calcium-intercalated graphite (CaC₆), (101̄0) surface plane, 5.0 Å slab by GGA-PBEsol (remark: doubtful) -> density of states within about 0.2 eV of the Fermi level 0.275 states/eV per atom